{"compound": "AlNb2", "space_group": "I4/mcm", "system": "neutral aluminum monovacancy, 24-atom host supercell, Nb-rich regime", "method": "PET-OMat-S (machine-learned potential)", "formation energy [eV]": 2.28}
{"compound": "ordered Zr0.5Ti0.5Te2", "space_group": "P2/m", "system": "neutral tellurium-on-titanium antisite defect, 24-atom cell, chemical potentials of the pure elements", "method": "LDA", "formation energy [eV]": 3.26}
{"compound": "InAlTe2", "space_group": "R3m", "method": "r2SCAN", "lattice constant a [Å]": 4.107, "lattice constant c [Å]": 23.59, "density [g/cm³]": 5.741, "mean distance to the nearest neighbour [Å]": 2.950, "shortest distance between two atoms [Å]": 2.811}
{"compound": "ZrBi3Na3S8", "space_group": "R-3m", "method": "HSE06", "density [g/cm³]": 4.651, "mean distance to the nearest neighbour [Å]": 2.725, "lattice constant a [Å]": 7.956, "lattice constant c [Å]": 20.39, "mean distance from Na to its 6 nearest neighbours [Å]": 2.925}
{"compound": "RuNaO2", "space_group": "Pnnm", "method": "PBEsol+DMFT", "largest lasting moment of a d shell in the paramagnet [μB]": 0.334, "largest instantaneous moment of a d shell [μB]": 1.386, "mass enhancement of the quasiparticles": 1.430}
{"compound": "BaCoO3", "space_group": "Cmcm", "system": "(100) surface, 8.5 Å film", "method": "vdW-DF-C09", "remark": "doubtful", "work function [eV]": 4.05}
{"compound": "HfSr2S4", "space_group": "Pbam", "system": "(1 0 0) surface plane, 7.3 Å thick", "method": "PBEsol", "ionization energy [eV]": 4.74}
{"compound": "Ir5Nb4", "space_group": "I4/mmm", "method": "r²SCAN+SOC", "remark": "doubtful: the cell's symmetry or starting geometry may have kept it from a lower structure", "density of states within about 0.4 eV of the Fermi level [states/eV per atom]": 0.676}
{"compound": "YSc4Ir5", "space_group": "P4/mmm", "system": "neutral Y-on-Sc antisite (8-fold site), 40-atom cell, from the pure elements", "method": "r2SCAN", "formation energy [eV]": 0.85}
{"compound": "Ga4Rh2IrLa2Mg", "space_group": "I212121", "method": "PBEsol", "formation energy [eV/atom]": -0.65}
{"compound": "Sn2Au", "space_group": "C2/c", "system": "(0 0 1) surface plane, 6.4 Å thick", "method": "r²SCAN+SOC", "calculated band gap [eV]": 0.00, "experimental value": "bulk Sn2Au (Pbca): band gap 0 eV (a metal, no gap)"}
{"compound": "MgSr2S3", "space_group": "P-3m1", "method": "r2SCAN", "formation energy [eV/atom]": -2.15}
{"compound": "ordered In0.4Al0.6P0.8As0.2", "space_group": "Imm2", "method": "PBEsol+D3(BJ)", "calculated band gap [eV]": 1.38}
{"compound": "NiCoZr2", "space_group": "P21/m", "system": "(1 0 0) surface plane, 9.8 Å thick", "method": "vdW-DF3-opt1", "density of states within about 0.2 eV of the Fermi level [states/eV per atom]": 0.924}
{"compound": "GeSi2", "space_group": "I41/amd", "system": "(1 1 0) surface plane, H-terminated 9.6 Å slab", "method": "HSE06", "distance between the film's outermost nuclei other than H [Å]": 8.257, "shortest distance between two atoms other than H [Å]": 2.338}
{"compound": "AuMgBa2", "space_group": "R3m", "system": "(11-20) surface plane, 4.7 Å thick", "method": "r2SCAN", "surface energy [J/m2]": 0.38}
{"compound": "Cu3Hf5", "space_group": "P4/mmm", "system": "neutral copper-on-hafnium antisite defect (8-fold site), supercell of 32 atoms", "method": "optPBE-vdW", "density of states within about 0.4 eV of the Fermi level [states/eV per atom]": 0.737}
{"compound": "Bi2In5Te", "space_group": "Fmm2", "system": "neutral indium monovacancy (next to 4 In and 1 Te), 32-atom cell, chemical potentials of the pure elements", "method": "r2SCAN", "formation energy [eV]": 0.33}
{"compound": "HfS2Cl2", "system": "Te substituting for Cl in a sheet, 1 in 12", "method": "PBEsol", "substitution energy [eV]": 2.92}
{"compound": "Co3Fe5", "space_group": "Im-3m", "method": "HSE06", "net magnetic moment [μB/atom]": 2.45}
{"compound": "Al2B4SbPAs4", "space_group": "Cm", "method": "SCAN+rVV10", "hole mass (harmonic mean over directions) [m_e]": 0.252}
{"compound": "Fe6CoPd", "space_group": "R-3m", "system": "Ru substituting for Fe (next to 1 Co, 10 Fe and 3 Pd), 1 in 24", "method": "PBEsol", "density of states within about 0.4 eV of the Fermi level [states/eV per atom]": 0.910, "spin polarisation near the Fermi level [%]": -22.44, "net spin moment of the cell [μB]": 68.38, "largest spin moment on one atom [μB]": 2.769}
{"compound": "Pb3S2Te", "space_group": "C2/c", "system": "(010) surface, 6.5 Å film", "method": "r2SCAN", "mean distance to the nearest neighbour [Å]": 2.927, "distance between the film's outermost nuclei [Å]": 4.710, "shortest distance between two atoms [Å]": 2.847}
{"compound": "Co6BSnPb", "space_group": "F-43m", "method": "r2SCAN", "density [g/cm³]": 9.925, "mean distance to the nearest neighbour [Å]": 2.163, "lattice constant a [Å]": 7.731, "mean distance from Sn to its 12 nearest neighbours [Å]": 2.734, "mean distance from Pb to its 12 nearest neighbours [Å]": 2.734}
{"compound": "BeCN2", "space_group": "I-4m2", "system": "(100) surface, 8.9 Å film", "method": "r2SCAN", "ionization energy [eV]": 6.30}
{"compound": "AuCa6Sb2", "space_group": "P-62m", "system": "(10-10) surface plane, 21.3 Å thick", "method": "HISS", "calculated band gap [eV]": 0.00}
{"compound": "GaNb3C2", "space_group": "P63/mmc", "system": "gallium-site lead, site fraction 1/8", "method": "r2SCAN", "substitution energy [eV]": 1.32}
{"compound": "stannite HgCu2SiTe4", "space_group": "I-42m", "system": "(1 0 0) surface plane, 15.2 Å thick", "method": "BEEF-vdW", "remark": "doubtful: it includes the strain energy of another functional's geometry", "surface energy [J/m2]": 0.32}
{"compound": "Co5Fe11", "space_group": "P4/mmm", "system": "neutral cobalt monovacancy (site 2 of 3), 32-atom host supercell, Fe-rich regime", "method": "PET-OMat-S (machine-learned potential)", "formation energy [eV]": 1.81}
{"compound": "PtRu2Nb", "space_group": "P4/mmm", "system": "neutral platinum monovacancy, 32-atom cell, chemical potentials of the pure elements", "method": "r²SCAN+SOC", "remark": "doubtful: it includes the strain energy of another functional's geometry", "formation energy [eV]": 3.91}
{"compound": "ZnCdMgSe3", "space_group": "Imm2", "method": "PBEsol", "mean electron effective mass [m_e]": 0.11}
{"compound": "FeCo2Al8", "space_group": "Immm", "system": "(001) surface, 10.6 Å film", "method": "PBEsol", "remark": "not the ground state", "net magnetic moment [μB/atom]": 0.04}